DFT results

* TaTiSb (I4/mmm): DFT-PBEsol formation energy -0.4 eV atom⁻¹
* Te5S (P1): HSE06+D3(BJ) formation energy 0.0 eV atom⁻¹